Calculated properties

| Formula | Theory | Ti-Cl distance to the leaving ligand in the reactant [Å] | Total Wiberg-Mayer bond order to the leaving ligand | Relaxed force constant of the bond that breaks [N/m] | Bader charge on the leaving ligand in the reactant [e] | Electronic dissociation energy to unrelaxed fragments [kJ/mol] |
|---|---|---|---|---|---|---|
| gas-phase reaction TiEtCl3 → TiEtCl2 + Cl | PBE0-D3(BJ) | 2.183 | 1.01 | 246 | -0.57 | 447 |